First-principles data

| Crystal | Symmetry | Case | Method | Remark | Result | expt. |
|---|---|---|---|---|---|---|
| TaNb14Rh | P4/mmm | neutral Ta-on-Nb antisite (site 4 of 5), 32-atom cell | HSE12s | - | N(E) within ~0.4 eV of E$_{F}$ 1.002 states/eV per atom | - |
| AsK$_{2}$Pb$_{2}$Sb (11$\bar{2}$0) surface | P3m1, trigonal | 4.4 Å thick film | HSE06 | - | ionization potential 2.8 eV | - |
| GeKTe$_{3}$ | P$\bar{1}$, triclinic | substitutional strontium impurity at the potassium site, 1 of 6 replaced | HSE06 | doubtful: it includes the strain energy of another functional's geometry | energy of substitution -0.7 eV | - |
| CsMo$_{2}$O$_{8}$V (10$\bar{1}$0) surface | P$\bar{3}$m1, trigonal | 4.9 Å thick film | PBEsol | - | ionization potential 5.3 eV | - |
| AgAl$_{3}$Pd | P3m1, trigonal | - | HSE06 | - | N(E) within ~0.4 eV of E$_{F}$ 0.164 states/eV per atom; alloy formation enthalpy from the P$\bar{3}$m1 parent compounds Ag$_{2}$Al$_{3}$ and Pd$_{2}$Al$_{3}$ -45.12 meV/atom | - |
| L21 AlNbRu$_{2}$ | - | substitutional vanadium impurity at the niobium site, 1 of 8 replaced | PBEsol | - | N(E) within ~0.4 eV of E$_{F}$ 0.156 states/eV per atom | - |
| As$_{4}$Cu$_{3}$La$_{2}$Pd | P$\bar{4}$m2, tetragonal | neutral oxygen interstitial defect, 30-atom supercell, elemental reference states | HSE06 | doubtful: it includes the strain energy of another functional's geometry | formation enthalpy -1.5 eV | - |
| Mn2Al | I4/mmm | - | PBEsol | - | average volume per atom 11 A^3/atom | - |
| Ba$_{2}$Cu$_{3}$O$_{5}$ | C2/m, monoclinic | substitutional chromium impurity at the copper site (4-fold site), 1 of 15 replaced | r2SCAN | - | N(E) within ~0.4 eV of E$_{F}$ 0.227 states/eV per atom; spin polarization near E$_{F}$ 20.81 %; net spin magnetic moment per cell 2.823 Bohr magnetons; maximum local spin moment 2.349 Bohr magnetons | - |
| BaPd8P2 | C2/m | (001) surface, 7.5 Å film | r2SCAN | - | N(E) within ~0.2 eV of E$_{F}$ 0.419 states/eV per atom | - |
| Co$_{5}$Fe$_{6}$Ni | - | (10$\bar{1}$0) surface slab, around 10 Å thick, {211} surface in the parent cubic setting | HSE06 | - | work function φ 4.0 eV | - |
| Au$_{2}$BiSn | Pmmn, orthorhombic | - | PET-OMAD-S (machine-learned potential) | - | lowest optical phonon frequency at Γ (imaginary shown as negative) 28.43 cm^-1 | - |
| TaCo3 | I4/mmm | (100) surface, 5.4 Å film | PBEsol | - | average nearest-neighbor distance ⟨d$_{NN}$⟩ 2.483 angstrom; z$_{max}$ − z$_{min}$ of the slab's atomic positions 3.624 angstrom; shortest interatomic contact 2.446 angstrom | - |
| NbCoAl | Pnma | (100) surface, 12.1 Å film | N12 | - | calculated bandgap 0.0 eV | - |
| Mn$_{2}$O$_{8}$SnSr$_{2}$ (110) surface | C2/m, monoclinic | 5.2 Å thick film | HSE06 | - | calculated bandgap 2.8 eV | - |
| In2S3 | R-3c | Co substituting for In, 1 in 12 | GW (G0W0 from r²SCAN) | - | calculated largest E$_{g}$ near the Fermi energy 1.443 eV; calculated E$_{LUMO}$ − E$_{HOMO}$ 1.443 eV | undoped In2S3 (β, I41/amd): band gap 2.1 eV (indirect) |
| GaLiSe$_{4}$Zn$_{2}$ | I$\bar{4}$2m, tetragonal | neutral antisite gallium on the zinc sublattice, 40-atom supercell, elemental reference states | PET-OMat-S (machine-learned potential) | - | formation enthalpy 0.6 eV | - |
| GdPt2In | P63/mmc | (10-10) surface, 11.8 Å film | PBEsol | - | net spin moment 1.8 Bohr magnetons per atom | - |
| Fe$_{2}$Ta$_{2}$TiV | C2/m, monoclinic | - | PBEsol | - | transverse sound velocity v$_{t}$ of the polycrystalline aggregate 2.772 km/s; elastic-constant Debye temperature T$_{D}$ 385.4 K | - |
| yttrium monocarbide | C2/m, monoclinic | neutral yttrium monovacancy (5-fold site), supercell of 24 atoms | r²SCAN+rVV10 | - | N(E) within ~0.4 eV of E$_{F}$ 0.489 states/eV per atom | - |
| Ir$_{2}$RhTe$_{6}$ (110) surface | C2/m, monoclinic | 7.9 Å thick film | r²SCAN+D3(BJ) | - | E$_{surf}$ 1.3 J/m² | - |
| cesium fluoborate (010) surface | Pnma, orthorhombic | 8.7 Å thick film | HSE06 | - | calculated bandgap 8.9 eV | - |
| AlPo$_{2}$Tl | I4/mcm, tetragonal | - | rMS-RPBEl | - | average volume per atom 34 A^3/atom | - |
| Ag$_{3}$Cs$_{4}$CuO$_{4}$ | Fmm2, orthorhombic | - | PBEsol | - | electron band mass 0.38 m_e | - |